DFT results

- pre-perovskite lead titanate in I4/m: r2SCAN vibrational free energy (50 K) 59 meV/atom, vibrational free energy (100 K) 56 meV/atom, vibrational free energy (200 K) 43 meV/atom, vibrational free energy (298 K) 22 meV/atom, vibrational free energy (600 K) -80 meV/atom, vibrational free energy (1000 K) -270 meV/atom
- In3CrO6 in R-3: r²SCAN+U vibrational free energy (50 K) 65 meV/atom, vibrational free energy (100 K) 64 meV/atom, vibrational free energy (200 K) 55 meV/atom, vibrational free energy (298 K) 40 meV/atom, vibrational free energy (600 K) -45 meV/atom, vibrational free energy (1000 K) -213 meV/atom
- SrAg2SnSe2S2 in C2: r²SCAN+rVV10 vibrational free energy (50 K) 24 meV/atom, vibrational free energy (100 K) 17 meV/atom, vibrational free energy (200 K) -11 meV/atom, vibrational free energy (298 K) -49 meV/atom, vibrational free energy (600 K) -210 meV/atom, vibrational free energy (1000 K) -484 meV/atom
- CaFe2O4-type BaDy2O4: r2SCAN vibrational free energy (50 K) 49 meV/atom, vibrational free energy (100 K) 46 meV/atom, vibrational free energy (200 K) 33 meV/atom, vibrational free energy (298 K) 11 meV/atom, vibrational free energy (600 K) -96 meV/atom, vibrational free energy (1000 K) -295 meV/atom
- BaMnPtO6 in P312: r2SCAN vibrational free energy (50 K) 66 meV/atom, vibrational free energy (100 K) 64 meV/atom, vibrational free energy (200 K) 54 meV/atom, vibrational free energy (298 K) 36 meV/atom, vibrational free energy (600 K) -54 meV/atom, vibrational free energy (1000 K) -228 meV/atom
- BaPtTeO6 in P312: r2SCAN vibrational free energy (50 K) 69 meV/atom, vibrational free energy (100 K) 66 meV/atom, vibrational free energy (200 K) 56 meV/atom, vibrational free energy (298 K) 39 meV/atom, vibrational free energy (600 K) -50 meV/atom, vibrational free energy (1000 K) -223 meV/atom
- GaGeSb in P-3m1: r²SCAN+rVV10 vibrational free energy (50 K) 28 meV/atom, vibrational free energy (100 K) 23 meV/atom, vibrational free energy (200 K) 1 meV/atom, vibrational free energy (298 K) -32 meV/atom, vibrational free energy (600 K) -176 meV/atom, vibrational free energy (1000 K) -426 meV/atom
- BaGeIrO6 in P312: r2SCAN vibrational free energy (50 K) 68 meV/atom, vibrational free energy (100 K) 65 meV/atom, vibrational free energy (200 K) 55 meV/atom, vibrational free energy (298 K) 37 meV/atom, vibrational free energy (600 K) -52 meV/atom, vibrational free energy (1000 K) -226 meV/atom
- Zr2Cu2In in P42/mnm: r2SCAN vibrational free energy (50 K) 27 meV/atom, vibrational free energy (100 K) 24 meV/atom, vibrational free energy (200 K) 4 meV/atom, vibrational free energy (298 K) -28 meV/atom, vibrational free energy (600 K) -167 meV/atom, vibrational free energy (1000 K) -411 meV/atom
- Ba2Ta2TeO10 in Pbca: r2SCAN vibrational free energy (50 K) 65 meV/atom, vibrational free energy (100 K) 63 meV/atom, vibrational free energy (200 K) 52 meV/atom, vibrational free energy (298 K) 33 meV/atom, vibrational free energy (600 K) -62 meV/atom, vibrational free energy (1000 K) -242 meV/atom
- RbInS2 in I4/mcm: r²SCAN+rVV10 vibrational free energy (50 K) 30 meV/atom, vibrational free energy (100 K) 24 meV/atom, vibrational free energy (200 K) 2 meV/atom, vibrational free energy (298 K) -31 meV/atom, vibrational free energy (600 K) -174 meV/atom, vibrational free energy (1000 K) -424 meV/atom
- Fe(H2PO4)2·2H2O in P21/c: r²SCAN+U+rVV10 vibrational free energy (50 K) 173 meV/atom, vibrational free energy (100 K) 171 meV/atom, vibrational free energy (200 K) 165 meV/atom, vibrational free energy (298 K) 155 meV/atom, vibrational free energy (600 K) 98 meV/atom, vibrational free energy (1000 K) -19 meV/atom
- Rb2AgCdBr5 in Cmc21: r²SCAN+rVV10 vibrational free energy (50 K) 14 meV/atom, vibrational free energy (100 K) 4 meV/atom, vibrational free energy (200 K) -31 meV/atom, vibrational free energy (298 K) -78 meV/atom, vibrational free energy (600 K) -267 meV/atom, vibrational free energy (1000 K) -577 meV/atom
- HoPdZn in P-62m: r2SCAN vibrational free energy (50 K) 19 meV/atom, vibrational free energy (100 K) 13 meV/atom, vibrational free energy (200 K) -15 meV/atom, vibrational free energy (298 K) -54 meV/atom, vibrational free energy (600 K) -218 meV/atom, vibrational free energy (1000 K) -496 meV/atom
- Si2SeS3 in Cm: r²SCAN+rVV10 vibrational free energy (50 K) 52 meV/atom, vibrational free energy (100 K) 48 meV/atom, vibrational free energy (200 K) 32 meV/atom, vibrational free energy (298 K) 8 meV/atom, vibrational free energy (600 K) -105 meV/atom, vibrational free energy (1000 K) -312 meV/atom
- YMnSi in P4/nmm: r2SCAN vibrational free energy (50 K) 37 meV/atom, vibrational free energy (100 K) 34 meV/atom, vibrational free energy (200 K) 20 meV/atom, vibrational free energy (298 K) -5 meV/atom, vibrational free energy (600 K) -125 meV/atom, vibrational free energy (1000 K) -341 meV/atom
- Ba2ScGaS5 in Cmc21: r²SCAN+rVV10 vibrational free energy (50 K) 35 meV/atom, vibrational free energy (100 K) 31 meV/atom, vibrational free energy (200 K) 13 meV/atom, vibrational free energy (298 K) -15 meV/atom, vibrational free energy (600 K) -144 meV/atom, vibrational free energy (1000 K) -374 meV/atom
- chalcostibite CuSbS2 in Pnma: r²SCAN+rVV10 vibrational free energy (50 K) 32 meV/atom, vibrational free energy (100 K) 28 meV/atom, vibrational free energy (200 K) 8 meV/atom, vibrational free energy (298 K) -23 meV/atom, vibrational free energy (600 K) -160 meV/atom, vibrational free energy (1000 K) -400 meV/atom
- spinel NiRh2S4: r2SCAN vibrational free energy (50 K) 44 meV/atom, vibrational free energy (100 K) 42 meV/atom, vibrational free energy (200 K) 30 meV/atom, vibrational free energy (298 K) 8 meV/atom, vibrational free energy (600 K) -99 meV/atom, vibrational free energy (1000 K) -300 meV/atom
- AgSn2As3 in Cc: r²SCAN+rVV10 vibrational free energy (50 K) 25 meV/atom, vibrational free energy (100 K) 18 meV/atom, vibrational free energy (200 K) -7 meV/atom, vibrational free energy (298 K) -43 meV/atom, vibrational free energy (600 K) -198 meV/atom, vibrational free energy (1000 K) -463 meV/atom
- AgV2O6 in P-1: r2SCAN vibrational free energy (50 K) 71 meV/atom, vibrational free energy (100 K) 69 meV/atom, vibrational free energy (200 K) 61 meV/atom, vibrational free energy (298 K) 45 meV/atom, vibrational free energy (600 K) -39 meV/atom, vibrational free energy (1000 K) -205 meV/atom
- β-KCeF4: r²SCAN+U vibrational free energy (50 K) 40 meV/atom, vibrational free energy (100 K) 37 meV/atom, vibrational free energy (200 K) 23 meV/atom, vibrational free energy (298 K) -1 meV/atom, vibrational free energy (600 K) -117 meV/atom, vibrational free energy (1000 K) -330 meV/atom
- InAl3Te4 in P63mc: r²SCAN+rVV10 vibrational free energy (50 K) 29 meV/atom, vibrational free energy (100 K) 23 meV/atom, vibrational free energy (200 K) -1 meV/atom, vibrational free energy (298 K) -36 meV/atom, vibrational free energy (600 K) -185 meV/atom, vibrational free energy (1000 K) -441 meV/atom
- Mg2GaVO6 in R3: r2SCAN vibrational free energy (50 K) 74 meV/atom, vibrational free energy (100 K) 73 meV/atom, vibrational free energy (200 K) 67 meV/atom, vibrational free energy (298 K) 54 meV/atom, vibrational free energy (600 K) -21 meV/atom, vibrational free energy (1000 K) -175 meV/atom